First-principles data

| formula | symmetry | case | method | result |
|---|---|---|---|---|
| aluminum | Fm-3m, no. 225 | decohesion at a (111) layer of tantalum atoms substituting for aluminum, Γ_Ta = 3.63 nm⁻² (1 per 4 primitive 2D cells), cell charge q = 0, cleaved between atomic planes spaced by 2.30 Å | r2SCAN | rigid decohesion energy at an opening of 0.25 Å 0.165 J m-2; rigid decohesion energy at an opening of 0.45 Å 0.452 J m-2; rigid decohesion energy at an opening of 0.52 Å 0.562 J m-2; rigid decohesion energy at an opening of 0.65 Å 0.767 J m-2; rigid decohesion energy at an opening of 0.9 Å 1.121 J m-2; rigid decohesion energy at an opening of 1.4 Å 1.626 J m-2 |
| copper | Fm-3m, no. 225 | decohesion at a (111) layer of molybdenum atoms substituting for copper, Γ_Mo = 4.52 nm⁻² (1 per 4 primitive 2D cells), cell charge q = 0, cleaved between atomic planes spaced by 2.06 Å | r2SCAN | rigid decohesion energy at an opening of 2.2 Å 2.939 J m-2; rigid separation energy in the large-separation limit 3.209 J m-2 |
| C | Fd-3m | cleavage on the (110) plane, cut between atomic planes 1.26 Å apart | r2SCAN | rigid decohesion energy at an opening of 1.05 Å 11.022 J m-2; rigid decohesion energy at an opening of 1.4 Å 12.924 J m-2; rigid decohesion energy at an opening of 1.9 Å 13.710 J m-2; rigid decohesion energy at an opening of 2.6 Å 13.974 J m-2; rigid decohesion energy at an opening of 3.6 Å 14.052 J m-2; rigid separation energy in the large-separation limit 14.055 J m-2 |